When the gas-phase oxygen transfer Ir(EtCp)(CO) + N2O → IrO(EtCp)(CO) + N2 is calculated with ωB97X-D3(BJ), the interatomic distance R(Ir-O) of the newly created bond in the first product is 1.78 Å, the Mayer bond index for the Ir-O bond formed in the first product is 1.59 and the Hirshfeld charge of Ir in the first product is 0.23 e.